First-principles data

1. Rh2As (Pnma), (100) surface: r2SCAN work function 4.75 eV
2. CaNi₂Ge₂ (102) surface (I4/mmm, tetragonal), NSP calculation: r2SCAN work function 3.61 eV
3. defect chalcopyrite HgGa₂Se₄ (I4̄, tetragonal): r2SCAN+rVV10 calculated band gap 1.38 eV [experiment: band gap 1.95 eV (300 K, unpolarized, optical absorption)]
4. Ti₆BN₃ (P2₁/m, monoclinic): r2SCAN shear modulus 116 GPa, Young's modulus 293 GPa
5. Zr₅Sn₃S (0001) surface (P6₃/mcm, hexagonal): the study of adsorption in HSE06 (starting from r2SCAN's structures) adsorption energy of H by HSE06 -0.92 eV
6. In₂SiS (I4̄2d, tetragonal): HSE06+D3 calculated band gap 1.42 eV
7. Ti₂WO₆ (P2₁/c, monoclinic), neutral oxygen vacancy (V_O), oxygen chemical potential at its upper limit: r2SCAN formation energy 5.11 eV
8. Ba(BF₄)F (Pmn2₁, orthorhombic): HSE06 calculated least direct gap 10.05 eV
9. Na3GeTaSi3O12 (Ia-3), element: Si: an NMR calculation (GIPAW in r2SCAN-L, calibrated on measured shifts) mean shift of ²⁹Si -97 ppm
10. Ti3V5O16 (Cm): r2SCAN+U density 4.14 g/cm³, energy above competing phases 124 meV/atom
11. MgZr₃O (Cmcm, orthorhombic): r2SCAN, quasi-harmonic to first order mean linear thermal expansion at 300 K by r2SCAN 8.2 10⁻⁶/K, mean linear thermal expansion from 300 to 1000 K by r2SCAN 9.0 10⁻⁶/K, mean Grüneisen parameter at 300 K by r2SCAN 1.26, thermal pressure coefficient at 300 K by r2SCAN 2.56 MPa/K
12. double perovskite Ba₂MgWO₆ (110) surface: r2SCAN+rVV10 (remark: about 1.9 eV less on a face of like energy) semilocal electron affinity 2.97 eV, semilocal ionisation energy 6.30 eV
13. Cr3Ir7 (C2/m): r2SCAN bulk modulus 292 GPa
14. W₃B₂ (Cmmm, orthorhombic), face: (0 2 1): r2SCAN, with faces that a learned potential relaxed and DFT didn't formation energy of a 5 nm particle, from slabs that a learned potential relaxed and DFT didn't 0.018 eV per atom
15. SiSeS (P2₁/c, monoclinic), start: HSE06: G₀W₀@HSE06 with spin-orbit coupling calculated band gap 4.68 eV
16. La3Ni2Sn3 (Cmcm): PBEsol magnetic moment 0.00 μB/atom
17. β-TiIr (110) surface (Pm3̄m, cubic): r2SCAN+rVV10 work function 4.29 eV
18. Ca2Sn2As3P (C2), (30-1) surface: r2SCAN+rVV10 (remark: perhaps lowered by a distortion) surface energy 0.63 J/m2
19. Be₃₆Ge(CN₂)₃₅N₂ (I4̄2m, tetragonal): r2SCAN formation energy -0.51 eV/atom
20. Gd₃GaO (100) surface (Pm3̄m, cubic): RPBE adsorption energy of H by RPBE -0.94 eV
21. EuAg₄Ga (P6̄m2, hexagonal): r2SCAN volume 20.8 Å³/atom
22. AlHf27N27 (F-43m), no spin: r2SCAN formation energy -1.71 eV/atom
23. pyrochlore Sc₂Si₂O₇ (Fd3̄m, cubic), nitrogen atom occupying an oxygen lattice site (N_O): the study of a defect (r2SCAN, along one configuration coordinate) width of the defect's emission band at half its height, at 300 K 0.79 eV, defect's Huang-Rhys factor 20.4
24. CuSnPSe (R3m, rhombohedral): r2SCAN+rVV10 density 5.34 g/cm³, energy above competing phases 86 meV/atom, cohesive energy 3.69 eV/atom, states at Fermi level 0.05 per eV per atom